Computed values

crystal, case, functional, remark, "log rate (base 10, s⁻¹ per free site) with the gas at 1 Torr as the initial state, at 400 °C", "log rate (base 10, s⁻¹ per free site) with the gas at 1 Torr as the initial state, at 550 °C", "log rate (base 10, s⁻¹ per free site) with the gas at 1 Torr as the initial state, at 700 °C", "base-10 logarithm of the rate constant (s⁻¹) at 400 °C, with the adsorbed state as the initial state", "base-10 logarithm of the rate constant (s⁻¹) at 550 °C, with the adsorbed state as the initial state", "base-10 logarithm of the rate constant (s⁻¹) at 700 °C, with the adsorbed state as the initial state"
otherwise adsorbate-free GaAs(110) surface, "reaction AsH3(g) + CH3* → AsH2* + CH4(g) (exchange with a surface group; the molecule's H atom bonds to the surface group's C atom, and the rest of the molecule stays on the surface) at a surface Ga atom, a neighbouring As bears H, 1.35 nm² cell", transition-state theory on HSE06-D3(BJ)//r2SCAN+rVV10, not checked against measurements, 0.3, 0.6, 0.8, 4.1, 5.5, 6.4